LAK on r2SCAN geometries predicts that an H atom (neighbours Ga at 1.63 Å (which has 4 O), Ga at 1.74 Å (4 O); nearest O at 2.28 and 2.47 Å) at an O vacancy holding one H (charge +1; as H on metal; the missing O was bonded to 3 Ga; nearest metals Ga at 1.7 Å, Ga at 1.9 Å, Ga at 2.2 Å, In at 3.2 Å and Ga at 3.7 Å) in amorphous In-Ga oxide (In:Ga = 1:2) (remark: such values missed their lab check, which had only other elements; a learned potential made the glass; includes a lasting rearrangement of the glass) has a ²H NMR quadrupolar coupling parameter C_Q of 0.066 MHz and an EFG asymmetry parameter η of 0.68.

DFT (r2SCAN) predicts that an H atom (of a hydroxyl; nearest O at 0.971 and 2.13 Å; its O has In at 2.25 Å (which has 5 O), In at 2.29 Å (6 O), In at 2.32 Å (6 O)) at interstitial H (charge +1; as a hydroxyl; nearest metals Zn at 2.4 Å, In at 2.6 Å, Zn at 2.8 Å, In at 2.9 Å and In at 2.9 Å) in amorphous ternary oxide containing indium and zinc in a mole ratio of 2 to 1 (remark: such values missed their lab check, which had only other elements; a learned potential made the glass) has a ²H NMR quadrupolar coupling parameter C_Q of 0.279 MHz and an EFG asymmetry parameter η of 0.08.

DFT (r2SCAN) gives an H atom (of a hydroxyl; nearest O at 1.031 and 1.47 Å; its O has Ga at 1.98 Å (which has 4 O), In at 2.24 Å (5 O), In at 2.31 Å (6 O)) at interstitial H (charge +1; as a hydroxyl; nearest metals In at 2.6 Å, In at 2.7 Å, Ga at 2.7 Å, In at 2.8 Å and In at 3.0 Å) in amorphous In-Ga-Zn oxide (In:Ga:Zn = 2:1:2) (remark: such values missed their lab check, which had only other elements; a learned potential made the glass) a ²H NMR quadrupolar coupling parameter C_Q of 0.131 MHz and an EFG asymmetry parameter η of 0.12.

HSE06 on r2SCAN geometries gives an H atom (of a hydroxyl; nearest O at 0.980 and 1.90 Å; its O has In at 2.20 Å (which has 6 O), In at 2.24 Å (5 O), In at 2.26 Å (5 O)) at interstitial H (charge +1; as a hydroxyl; nearest metals Zn at 2.5 Å, Ga at 2.6 Å, In at 2.6 Å, In at 2.7 Å and In at 2.7 Å) in amorphous indium gallium zinc oxide with an atomic ratio of In:Ga:Zn = 2:3:1 (remark: such values missed their lab check, which had only other elements; a learned potential made the glass) a ²H NMR quadrupolar coupling parameter C_Q of 0.251 MHz and an EFG asymmetry parameter η of 0.06.

LAK on r2SCAN geometries gives an H atom (neighbours Ga at 1.69 Å (which has 4 O), In at 2.30 Å (5 O), In at 2.32 Å (5 O); nearest O at 2.66 and 2.72 Å) at an O vacancy holding one H (charge +1; as H on metal; the missing O was bonded to 3 In and 1 Ga; nearest metals Ga at 1.8 Å, In at 2.2 Å, In at 2.3 Å, In at 2.8 Å and Ga at 3.4 Å) in amorphous ternary oxide containing indium and gallium in a mole ratio of 3 to 1 (remark: such values missed their lab check, which had only other elements; a learned potential made the glass) a ²H NMR quadrupolar coupling parameter C_Q of 0.052 MHz and an EFG asymmetry parameter η of 0.32.

LAK on r2SCAN geometries predicts that an H atom (of a hydroxyl; nearest O at 1.011 and 1.63 Å; its O has Ga at 1.95 Å (which has 5 O), In at 2.15 Å (6 O)) at interstitial H (charge -1; as a hydroxyl; nearest metals Ga at 2.3 Å, In at 2.7 Å, Zn at 2.7 Å, In at 2.9 Å and In at 3.0 Å) in amorphous indium gallium zinc oxide with an atomic ratio of In:Ga:Zn = 2:1:3 (remark: such values missed their lab check, which had only other elements; a learned potential made the glass; the structure isn't a minimum in HSE06; it may ionize in a larger cell; metals trap two of the electrons, and in HSE06 such forms are almost never as stable as charge +1) has a ²H NMR quadrupolar coupling parameter C_Q of 0.164 MHz and an EFG asymmetry parameter η of 0.12.

DFT (r2SCAN) gives an H atom (neighbours Ga at 1.63 Å (which has 4 O), Ga at 1.65 Å (4 O); nearest O at 2.38 and 2.38 Å) at interstitial H (charge -1; as H on metal; nearest metals Ga at 1.6 Å, Ga at 1.6 Å, Ga at 2.9 Å, Ga at 3.0 Å and Ga at 3.3 Å) in amorphous ternary oxide containing gallium and zinc in a mole ratio of 5 to 1 (remark: such values missed their lab check, which had only other elements; a learned potential made the glass; usually not the lowest form at this charge) a ²H NMR quadrupolar coupling parameter C_Q of 0.124 MHz and an EFG asymmetry parameter η of 0.03.

LAK on r2SCAN geometries gives an H atom (of a hydroxyl; nearest O at 0.997 and 1.70 Å; its O has Zn at 2.03 Å (which has 5 O), Zn at 2.06 Å (4 O), In at 2.33 Å (6 O)) at interstitial H (charge +1; as a hydroxyl; nearest metals Zn at 2.4 Å, In at 2.5 Å, Zn at 2.5 Å, In at 2.6 Å and Zn at 2.7 Å) in amorphous indium gallium zinc oxide with an atomic ratio of In:Ga:Zn = 1:1:4 (remark: such values missed their lab check, which had only other elements; a learned potential made the glass; includes a lasting rearrangement of the glass) a ²H NMR quadrupolar coupling parameter C_Q of 0.196 MHz and an EFG asymmetry parameter η of 0.10.

DFT (r2SCAN) gives an H atom (neighbours Ga at 1.58 Å (which has 3 O), Zn at 1.90 Å (3 O); nearest O at 2.54 and 2.71 Å) at an O vacancy holding one H (charge +1; as H on metal; the missing O was bonded to 1 Ga and 2 Zn; nearest metals Ga at 1.7 Å, Zn at 2.0 Å, Zn at 2.1 Å, Ga at 3.0 Å and Zn at 3.4 Å) in amorphous ternary oxide containing gallium and zinc in a mole ratio of 1 to 2 (remark: such values missed their lab check, which had only other elements; a learned potential made the glass) a ²H NMR quadrupolar coupling parameter C_Q of 0.080 MHz and an EFG asymmetry parameter η of 0.28.

DFT (r2SCAN) gives an H atom (neighbours Zn at 1.61 Å (which has 3 O), Zn at 1.64 Å (3 O); nearest O at 2.50 and 2.71 Å) at interstitial H (charge -1; as H on metal; nearest metals Zn at 1.6 Å, Zn at 1.6 Å, In at 2.9 Å, In at 2.9 Å and In at 3.2 Å) in amorphous ternary oxide containing indium and zinc in a mole ratio of 1 to 1 (remark: such values missed their lab check, which had only other elements; a learned potential made the glass; usually not the lowest form at this charge; includes a lasting rearrangement of the glass) a ²H NMR quadrupolar coupling parameter C_Q of 0.064 MHz and an EFG asymmetry parameter η of 0.58.

LAK on r2SCAN geometries predicts that an H atom (of a hydroxyl; nearest O at 0.967 and 2.41 Å; its O has In at 2.27 Å (which has 5 O), In at 2.28 Å (5 O), In at 2.29 Å (6 O)) at interstitial H (charge +1; as a hydroxyl; nearest metals In at 2.5 Å, Ga at 2.6 Å, In at 2.7 Å, In at 2.7 Å and In at 2.7 Å) in amorphous indium gallium zinc oxide with an atomic ratio of In:Ga:Zn = 3:1:1 (remark: such values missed their lab check, which had only other elements; a learned potential made the glass) has a ²H NMR quadrupolar coupling parameter C_Q of 0.303 MHz and an EFG asymmetry parameter η of 0.04.

HSE06 on r2SCAN geometries predicts that an H atom (neighbours In at 1.79 Å (which has 5 O), In at 2.24 Å (6 O); nearest O at 2.31 and 2.54 Å) at interstitial H (charge -1; as H on metal; nearest metals In at 1.8 Å, In at 2.2 Å, In at 2.8 Å, In at 3.0 Å and In at 3.3 Å) in amorphous In-Zn oxide (In:Zn = 5:1) (remark: such values missed their lab check, which had only other elements; a learned potential made the glass; the structure isn't a minimum in HSE06; usually not the lowest form at this charge) has a ²H NMR quadrupolar coupling parameter C_Q of 0.044 MHz and an EFG asymmetry parameter η of 0.43.

HSE06 on r2SCAN geometries gives an H atom (neighbours Zn at 1.62 Å (which has 3 O), In at 2.04 Å (4 O); nearest O at 2.53 and 2.62 Å) at an O vacancy holding two H (charge 0; as two H on metals; the missing O was bonded to 1 In and 3 Zn; nearest metals Zn at 1.8 Å, In at 1.8 Å, Zn at 2.2 Å, Zn at 2.7 Å and In at 3.2 Å) in amorphous ternary oxide containing indium and zinc in a mole ratio of 1 to 2 (remark: such values missed their lab check, which had only other elements; a learned potential made the glass) a ²H NMR quadrupolar coupling parameter C_Q of 0.049 MHz and an EFG asymmetry parameter η of 0.64.

HSE06 on r2SCAN geometries predicts that an H atom (neighbours Ga at 1.56 Å (which has 4 O); nearest O at 2.58 and 2.62 Å) at interstitial H (charge -1; as H on metal; nearest metals Ga at 1.6 Å, Zn at 2.7 Å, Ga at 3.1 Å, Ga at 3.2 Å and Zn at 3.3 Å) in amorphous indium gallium zinc oxide with an atomic ratio of In:Ga:Zn = 1:4:1 (remark: such values missed their lab check, which had only other elements; a learned potential made the glass; usually not the lowest form at this charge) has a ²H NMR quadrupolar coupling parameter C_Q of 0.074 MHz and an EFG asymmetry parameter η of 0.03.

DFT (r2SCAN) predicts that an H atom (of a hydroxyl; nearest O at 0.971 and 2.10 Å; its O has Ga at 1.93 Å (which has 5 O), Zn at 2.18 Å (5 O), Zn at 2.24 Å (5 O)) at interstitial H (charge +1; as a hydroxyl; nearest metals Ga at 2.3 Å, Zn at 2.6 Å, Zn at 2.6 Å, Ga at 3.0 Å and Zn at 3.3 Å) in amorphous ternary oxide containing gallium and zinc in a mole ratio of 2 to 1 (remark: such values missed their lab check, which had only other elements; a learned potential made the glass) has a ²H NMR quadrupolar coupling parameter C_Q of 0.284 MHz and an EFG asymmetry parameter η of 0.04.

DFT (r2SCAN) predicts that an H atom (of a hydroxyl; nearest O at 0.991 and 1.68 Å; its O has Ga at 2.02 Å (which has 5 O), Ga at 2.15 Å (5 O), In at 2.32 Å (6 O)) at interstitial H (charge +1; as a hydroxyl; nearest metals Ga at 2.5 Å, Ga at 2.6 Å, In at 2.8 Å, Ga at 2.8 Å and Ga at 2.8 Å) in amorphous In-Ga oxide (In:Ga = 1:5) (remark: such values missed their lab check, which had only other elements; a learned potential made the glass; includes a lasting rearrangement of the glass) has a ²H NMR quadrupolar coupling parameter C_Q of 0.215 MHz and an EFG asymmetry parameter η of 0.05.

HSE06 on r2SCAN geometries predicts that an H atom (of a hydroxyl; nearest O at 0.987 and 1.99 Å; its O has Zn at 2.01 Å (which has 4 O), Zn at 2.02 Å (4 O), Zn at 2.03 Å (3 O)) at interstitial H (charge -1; as a hydroxyl; nearest metals Zn at 2.4 Å, Zn at 2.4 Å, Zn at 2.5 Å, Zn at 2.8 Å and In at 2.9 Å) in amorphous In-Ga-Zn oxide (In:Ga:Zn = 1:1:2) (remark: such values missed their lab check, which had only other elements; a learned potential made the glass; it may ionize in a larger cell; metals trap two of the electrons, and in HSE06 such forms are almost never as stable as charge +1; includes a lasting rearrangement of the glass) has a ²H NMR quadrupolar coupling parameter C_Q of 0.234 MHz and an EFG asymmetry parameter η of 0.03.

LAK on r2SCAN geometries gives an H atom (of a hydroxyl; nearest O at 0.980 and 2.13 Å; its O has Ga at 1.91 Å (which has 4 O), Ga at 1.93 Å (4 O)) at interstitial H (charge -1; as a hydroxyl; nearest metals Ga at 2.4 Å, Ga at 2.4 Å, Zn at 2.6 Å, Ga at 3.2 Å and Ga at 3.3 Å) in amorphous InGaZnO4 generated with a cooling rate of 3 K/ps (remark: such values missed their lab check, which had only other elements; a learned potential made the glass; it may ionize in a larger cell; metals trap two of the electrons, and in HSE06 such forms are almost never as stable as charge +1) a ²H NMR quadrupolar coupling parameter C_Q of 0.256 MHz and an EFG asymmetry parameter η of 0.11.

LAK on r2SCAN geometries gives an H atom (neighbours In at 1.78 Å (which has 5 O), In at 2.17 Å (5 O); nearest O at 2.21 and 2.50 Å) at interstitial H (charge -1; as H on metal; nearest metals In at 1.8 Å, In at 2.2 Å, Zn at 2.8 Å, In at 3.2 Å and Ga at 3.4 Å) in amorphous In-Ga-Zn oxide (In:Ga:Zn = 3:2:1) (remark: such values missed their lab check, which had only other elements; a learned potential made the glass; usually not the lowest form at this charge) a ²H NMR quadrupolar coupling parameter C_Q of 0.051 MHz and an EFG asymmetry parameter η of 0.36.

DFT (r2SCAN) gives an H atom (neighbours Zn at 1.74 Å (which has 3 O), Zn at 1.79 Å (4 O); nearest O at 2.54 and 2.56 Å) at interstitial H (charge -1; as H on metal; nearest metals Zn at 1.7 Å, Zn at 1.8 Å, Zn at 2.3 Å, Zn at 2.4 Å and Zn at 2.7 Å) in amorphous ternary oxide containing gallium and zinc in a mole ratio of 1 to 1 (remark: such values missed their lab check, which had only other elements; a learned potential made the glass; usually not the lowest form at this charge; includes a lasting rearrangement of the glass) a ²H NMR quadrupolar coupling parameter C_Q of 0.035 MHz and an EFG asymmetry parameter η of 0.49.

HSE06 on r2SCAN geometries predicts that an H atom (neighbours Ga at 1.63 Å (which has 3 O), In at 2.33 Å (5 O); nearest O at 2.79 and 2.96 Å) at an O vacancy holding one H (charge +1; as H on metal; the missing O was bonded to 2 In and 1 Ga; nearest metals Ga at 2.0 Å, In at 2.3 Å, In at 2.7 Å, Zn at 3.7 Å and Ga at 3.8 Å) in amorphous In-Ga-Zn oxide (In:Ga:Zn = 10:1:1) (remark: such values missed their lab check, which had only other elements; a learned potential made the glass) has a ²H NMR quadrupolar coupling parameter C_Q of 0.062 MHz and an EFG asymmetry parameter η of 0.18.

LAK on r2SCAN geometries gives an H atom (of a hydroxyl; nearest O at 0.981 and 1.99 Å; its O has In at 2.19 Å (which has 6 O), In at 2.23 Å (6 O), Ga at 2.24 Å (6 O)) at interstitial H (charge -1; as a hydroxyl; nearest metals Ga at 2.6 Å, In at 2.7 Å, In at 2.7 Å, In at 2.8 Å and Ga at 3.0 Å) in amorphous ternary oxide containing indium and gallium in a mole ratio of 2 to 1 (remark: such values missed their lab check, which had only other elements; a learned potential made the glass; it may ionize in a larger cell; metals trap two of the electrons, and in HSE06 such forms are almost never as stable as charge +1) a ²H NMR quadrupolar coupling parameter C_Q of 0.248 MHz and an EFG asymmetry parameter η of 0.04.

LAK on r2SCAN geometries predicts that an H atom (of a hydroxyl; nearest O at 0.975 and 2.15 Å; its O has Ga at 1.89 Å (which has 4 O), In at 2.23 Å (6 O)) at interstitial H (charge +1; as a hydroxyl; nearest metals Ga at 2.5 Å, In at 2.7 Å, In at 3.0 Å, Zn at 3.0 Å and Ga at 3.1 Å) in amorphous indium gallium zinc oxide with an atomic ratio of In:Ga:Zn = 1:2:1 (remark: such values missed their lab check, which had only other elements; a learned potential made the glass) has a ²H NMR quadrupolar coupling parameter C_Q of 0.267 MHz and an EFG asymmetry parameter η of 0.09.

DFT (r2SCAN) gives an H atom (of a hydroxyl; nearest O at 1.008 and 1.58 Å; its O has Zn at 1.96 Å (which has 4 O), Zn at 1.99 Å (4 O), In at 2.18 Å (4 O)) at interstitial H (charge +1; as a hydroxyl; nearest metals Zn at 2.4 Å, Zn at 2.4 Å, In at 2.6 Å, Ga at 2.7 Å and In at 2.9 Å) in amorphous indium gallium zinc oxide with an atomic ratio of In:Ga:Zn = 5:1:6 (remark: such values missed their lab check, which had only other elements; a learned potential made the glass) a ²H NMR quadrupolar coupling parameter C_Q of 0.172 MHz and an EFG asymmetry parameter η of 0.04.

HSE06 on r2SCAN geometries gives an H atom (neighbours Ga at 1.53 Å (which has 3 O); nearest O at 2.35 and 2.58 Å) at an O vacancy holding one H (charge -1; as H on metal; the missing O was bonded to 2 Ga and 1 Zn; nearest metals Ga at 1.6 Å, Zn at 1.7 Å, Ga at 1.9 Å, Ga at 2.9 Å and Zn at 3.4 Å) in amorphous In-Ga-Zn oxide (In:Ga:Zn = 1:3:2) (remark: such values missed their lab check, which had only other elements; a learned potential made the glass; it may ionize in a larger cell; metals trap two of the electrons, and in HSE06 such forms are almost never as stable as charge +1) a ²H NMR quadrupolar coupling parameter C_Q of 0.080 MHz and an EFG asymmetry parameter η of 0.08.

DFT (r2SCAN) gives an H atom (of a hydroxyl; nearest O at 0.977 and 1.90 Å; its O has Ga at 1.92 Å (which has 4 O), Ga at 1.98 Å (4 O)) at interstitial H (charge +1; as a hydroxyl; nearest metals Ga at 2.4 Å, Ga at 2.5 Å, Ga at 2.5 Å, Ga at 2.6 Å and In at 3.2 Å) in amorphous In-Ga oxide (In:Ga = 1:1) (remark: such values missed their lab check, which had only other elements; a learned potential made the glass) a ²H NMR quadrupolar coupling parameter C_Q of 0.256 MHz and an EFG asymmetry parameter η of 0.07.

LAK on r2SCAN geometries predicts that an H atom (of a hydroxyl; nearest O at 0.985 and 1.81 Å; its O has In at 2.14 Å (which has 6 O), In at 2.21 Å (5 O)) at interstitial H (charge -1; as a hydroxyl; nearest metals In at 2.6 Å, In at 2.7 Å, In at 2.7 Å, In at 3.0 Å and In at 3.1 Å) in amorphous indium gallium zinc oxide with an atomic ratio of In:Ga:Zn = 4:1:1 (remark: such values missed their lab check, which had only other elements; a learned potential made the glass; it may ionize in a larger cell; metals trap two of the electrons, and in HSE06 such forms are almost never as stable as charge +1) has a ²H NMR quadrupolar coupling parameter C_Q of 0.235 MHz and an EFG asymmetry parameter η of 0.03.

DFT (r2SCAN) predicts that an H atom (of a hydroxyl; nearest O at 0.966 and 2.23 Å; its O has Zn at 1.99 Å (which has 4 O), Zn at 2.03 Å (4 O), Zn at 2.31 Å (5 O)) at an O vacancy holding two H (charge +2; as one H on metal and a hydroxyl; the missing O was bonded to 4 Zn; nearest metals Zn at 1.9 Å, Zn at 1.9 Å, Zn at 2.3 Å, Zn at 2.9 Å and Zn at 3.1 Å) in amorphous ternary oxide containing gallium and zinc in a mole ratio of 1 to 5 (remark: such values missed their lab check, which had only other elements; a learned potential made the glass) has a ²H NMR quadrupolar coupling parameter C_Q of 0.305 MHz and an EFG asymmetry parameter η of 0.06.

LAK on r2SCAN geometries gives an H atom (neighbours Zn at 1.76 Å (which has 3 O), Zn at 1.78 Å (3 O), Zn at 1.88 Å (3 O); nearest O at 2.70 and 2.79 Å) at an O vacancy holding one H (charge -1; as H on metal; the missing O was bonded to 4 Zn; nearest metals Zn at 1.9 Å, Zn at 1.9 Å, Zn at 2.0 Å, Zn at 2.5 Å and In at 3.0 Å) in amorphous ternary oxide containing indium and zinc in a mole ratio of 1 to 5 (remark: such values missed their lab check, which had only other elements; a learned potential made the glass; it may ionize in a larger cell; metals trap two of the electrons, and in HSE06 such forms are almost never as stable as charge +1) a ²H NMR quadrupolar coupling parameter C_Q of 0.039 MHz and an EFG asymmetry parameter η of 0.79.